Task: estimate the DD-PBE0 on HSE06 geometries result for a Si vacancy (V_Si) in zincblende Si0.5Ge0.5 (an ordered alloy, charge -2, spin 1, about C3v symmetry, nucleus: Si with 4 Ge at 2.40 to 2.44 Å, 4.45 Å from the atom with the most spin, mean of 3 alike) (remark: the ground state is unsure).
Answer: net spin on the atom (in its Voronoi cell) 0.015 electrons